Simulation summary

With HISS+SOC, we obtain for the ordered Hg₀.₂Zn₀.₈S₀.₂Te₀.₈(112̄0) surface (R3m, No. 160) (8.5 Å film) (remark: doubtful: it includes the strain energy of another functional's geometry) a specific surface energy of 0.19 J m-2.
With HSE06, we obtain for the (100) surface of LaVNiP2 (I-4m2) (7.6 Å film) (remark: doubtful: it includes the strain energy of another functional's geometry) a specific surface energy of 1.08 J m-2.
Calculations on the Sr₂Au₃Ga₆(101̄0) surface (P6̄2m, No. 189) (13.6 Å film) with AM05 (remark: doubtful: it includes the strain energy of another functional's geometry) yield a specific surface energy of 0.89 J m-2.
With PBEsol, we obtain for the (11-20) surface of YScCSe (P63mc) (3.6 Å film) a specific surface energy of 1.08 J m-2.
With r2SCAN+SOC, we obtain for the BaCu₄P₂(110) surface (C2/m, No. 12) (3.8 Å film) a specific surface energy of 0.94 J m-2.
Calculations on the (11-20) surface of RhCoCu2Al6 (P3m1) (6.1 Å film) with PET-OMat-S (machine-learned potential) yield a specific surface energy of 1.41 J m-2.
With PET-MAD-S 1.6 (machine-learned potential), we obtain for the Sc₃Pd₂Zn(110) surface (P4/mmm, No. 123) (4.7 Å film) a specific surface energy of 1.29 J m-2.
Calculations on a (100) slab of RuO₂ (ruthenia) (P4₂/mnm, No. 136) (8.9 Å film) with PBEsol yield a specific surface energy of 1.65 J m-2.